{"compound": "ZrNiF₆", "space_group": "Fm3̄m, no. 225", "system": "+1.5% biaxial strain in the (001) plane", "method": "PBE0-1/3", "calculated band gap [eV]": 8.94}
{"compound": "PdTa", "space_group": "P4/nmm, no. 129", "method": "PET-OMat-S (machine-learned potential)", "formation energy per atom [eV atom⁻¹]": -0.38}